Calculated properties

## orthorhombic Tl2CrCl3F [Cmmm]
r2SCAN+U+rVV10 results
mh* (∥ a): 1.7 m₀
hole effective mass along the b axis: 9.5 m₀

## trigonal CaMg2(PO4)2 [P-3], absolute temperature 300 K
r2SCAN results
% of heat-carrying phonon scattering from 4ph processes: 11
percentage of lattice thermal conductivity from wave-like tunnelling: 10

## tetragonal FeCoPt2 [P4/mmm]
r2SCAN with spin–orbit coupling results
MCA constant: 10.7 MJ/m³
magneto-crystalline anisotropy energy E_MCA: 1.8 meV per magnetic atom
μ₀H_K: 21 T
magnetic hardness parameter κ: 2.86
upper limit of the energy product: 326 kJ/m³

## hexagonal Sc3Au2Al3 [P-62m]
r2SCAN results
unsigned quadrupole coupling constant (QCC) of Au: 208 MHz
maximum gold nuclear quadrupole resonance (NQR) frequency: 104 MHz